Within DFT (r2SCAN), Ga2Al2BP5 in R3m is found to have a unit-cell edge length a of 3.743 angstrom, a c-axis length of 46.25 angstrom, a crystallographic density D_x of 3.187 g cm⁻³, an average nearest-neighbor distance ⟨d_NN⟩ of 2.246 angstrom, a shortest P nearest-neighbour distance of 1.974 angstrom and a longest P–neighbour distance in the first coordination sphere of 2.358 angstrom.